Calculated properties

hexagonal Tb₂NiAs₂ (space group P6₃/mmc), silver-on-nickel substitution (Ag_Ni), 1 out of 6
functional: DFT (PBEsol)
density of states within about 0.4 eV of the Fermi level: 2.598 states/eV per atom
spin polarisation near the Fermi level: -88.44 %
net spin moment of the cell: 71.81 μB
largest spin moment on one atom: 5.878 μB

orthorhombic La₆Sc₃Pd₂Ir₁₀Sb₉ (space group C222), close dopant pair
functional: DFT (PBEsol)
density of states within about 0.4 eV of the Fermi level: 0.661 states/eV per atom
interaction energy of the pair (negative for attraction): -0.129 eV

tetragonal Ba₄CaZn (space group P4/mmm)
functional: HISS
density of states within about 0.4 eV of the Fermi level: 1.119 states/eV per atom

rhombohedral TiW₆ (space group R3̄m), hafnium-on-titanium substitution (Hf_Ti), 1 out of 4
functional: hybrid DFT (HSE06)
density of states within about 0.4 eV of the Fermi level: 0.362 states/eV per atom

orthorhombic TaPd₂ (space group Immm), tin-on-palladium substitution (Sn_Pd), 1 out of 18
functional: AM05
density of states within about 0.4 eV of the Fermi level: 0.542 states/eV per atom

triclinic La₃Ga₃Al (space group P1̄), neutral gallium-site vacancy (V_Ga) (next to 2 Ga), simulation box of 28 atoms
functional: hybrid DFT (HSE06)
density of states within about 0.4 eV of the Fermi level: 0.614 states/eV per atom

rhombohedral Pd₇Ag₆ (space group R3̄m), neutral silver-site vacancy (V_Ag) (8-fold site), simulation box of 52 atoms
functional: r2SCAN+SOC
density of states within about 0.4 eV of the Fermi level: 0.578 states/eV per atom

orthorhombic NbPdSi (space group Pnma)
functional: MS1
density of states within about 0.4 eV of the Fermi level: 0.537 states/eV per atom

Ag3Al (space group C2/c)
functional: DFT (r2SCAN)
density of states within about 0.4 eV of the Fermi level: 0.272 states/eV per atom

SrPdSb (space group I41md), neutral Sr vacancy, 30-atom cell
functional: hybrid DFT (HSE06)
density of states within about 0.4 eV of the Fermi level: 0.418 states/eV per atom

monoclinic Y₆Se₂S₃ (space group C2/m)
functional: r2SCAN+SOC
density of states within about 0.4 eV of the Fermi level: 0.573 states/eV per atom

Ta2VMoC2 (space group P3m1), W substituting for V, 1 in 4
functional: BLYP
density of states within about 0.4 eV of the Fermi level: 0.435 states/eV per atom

hexagonal CaPt₃B (space group P6̄m2), neutral calcium-on-platinum antisite defect (Ca_Pt), simulation box of 30 atoms
functional: DFT (PBEsol)
density of states within about 0.4 eV of the Fermi level: 0.315 states/eV per atom

orthorhombic YGa₄Al (space group Pmma), neutral native aluminum interstitial (Alᵢ), simulation box of 48 atoms
functional: DFT (PBEsol)
density of states within about 0.4 eV of the Fermi level: 0.358 states/eV per atom

rhombohedral ZrP (zirconium monophosphide) (space group R3m)
functional: HSE12s
density of states within about 0.4 eV of the Fermi level: 0.216 states/eV per atom

UGa3 (space group Pm-3m), Pb substituting for Ga, 1 in 24
functional: DFT (r2SCAN)
density of states within about 0.4 eV of the Fermi level: 0.472 states/eV per atom
net spin moment of the cell: 0.000 μB
largest spin moment on one atom: 2.327 μB

orthorhombic HfWTi₂O₈ (space group Cmmm), neutral hafnium-on-titanium antisite defect (Hf_Ti), simulation box of 24 atoms
functional: SG4
density of states within about 0.4 eV of the Fermi level: 0.498 states/eV per atom

hexagonal Hf₃RhCoCuAl₃ (space group P6̄), neutral cobalt-on-aluminum antisite defect (Co_Al), simulation box of 27 atoms
functional: DFT (r2SCAN)
density of states within about 0.4 eV of the Fermi level: 0.431 states/eV per atom
spin polarisation near the Fermi level: -0.35 %
largest spin moment on one atom: 1.696 μB

hexagonal Ti₆GaSi (space group P6̄m2)
functional: optB88-vdW
density of states within about 0.4 eV of the Fermi level: 1.028 states/eV per atom

orthorhombic ordered Ba₀.₅Sr₀.₅Ge (space group Pmc2₁), neutral barium-site vacancy (V_Ba), simulation box of 32 atoms
functional: N12
density of states within about 0.4 eV of the Fermi level: 0.491 states/eV per atom

Zr3TaTe8 (space group R-3m)
functional: MS-PBEl
density of states within about 0.4 eV of the Fermi level: 0.408 states/eV per atom

cubic LiSr₄Fe₃O₁₂ (space group Im3̄m), neutral native oxygen interstitial (Oᵢ), simulation box of 40 atoms
functional: DFT (r2SCAN)
density of states within about 0.4 eV of the Fermi level: 0.194 states/eV per atom
spin polarisation near the Fermi level: -0.44 %
largest spin moment on one atom: 2.883 μB

trigonal NbMo₂CrC₂ (space group P3m1), zirconium-on-niobium substitution (Zr_Nb), 1 out of 4
functional: hybrid DFT (HSE06)
remark: doubtful: the average over energy may be far from the value at the Fermi level itself, and can even change the other way
density of states within about 0.4 eV of the Fermi level: 0.385 states/eV per atom

tetragonal La₅Ga₂Sn (space group I4/mcm), neutral tin-on-gallium antisite defect (Sn_Ga), simulation box of 32 atoms
functional: r2SCAN+SOC
density of states within about 0.4 eV of the Fermi level: 0.959 states/eV per atom

orthorhombic NiAu₄Cu₃Sn₄ (space group Pmmm), neutral tin-on-copper antisite defect (Sn_Cu) (site 3 of 3), simulation box of 24 atoms
functional: DFT (r2SCAN)
density of states within about 0.4 eV of the Fermi level: 0.359 states/eV per atom

tetragonal MoPtNi₂ (space group I4/mmm), neutral platinum-site vacancy (V_Pt), simulation box of 32 atoms
functional: DFT (r2SCAN)
density of states within about 0.4 eV of the Fermi level: 0.846 states/eV per atom

monoclinic ordered Ba₁.₅Sr₁.₅Sn₀.₅Ge₁.₅Pb (space group C2)
functional: DFT (PBEsol)
density of states within about 0.4 eV of the Fermi level: 0.449 states/eV per atom
energy of mixing from BaSrSnGe and BaSrPbGe in the Amm2 structure: 0.200 meV/atom

orthorhombic ZrTiZnSi (space group F222)
functional: DFT (PBEsol)
density of states within about 0.4 eV of the Fermi level: 0.686 states/eV per atom

orthorhombic BaPtAuAs₂ (space group Cmme), strontium-on-barium substitution (Sr_Ba), 1 out of 6
functional: vdW-DF-cx
density of states within about 0.4 eV of the Fermi level: 0.295 states/eV per atom

monoclinic Ba₆PdN (space group C2/m), lead-on-palladium substitution (Pb_Pd), with 16.7% lead
functional: r2SCAN+rVV10
density of states within about 0.4 eV of the Fermi level: 0.973 states/eV per atom

monoclinic Y₄SiSeS₂ (space group P2/m), neutral sulfur-site vacancy (V_S) (site 2 of 2), simulation box of 32 atoms
functional: DFT (r2SCAN)
density of states within about 0.4 eV of the Fermi level: 0.337 states/eV per atom

hexagonal Ta₅Si₃N (space group P6₃/mcm), neutral tantalum-site vacancy (V_Ta) (17-fold site), simulation box of 36 atoms
functional: HISS
density of states within about 0.4 eV of the Fermi level: 0.310 states/eV per atom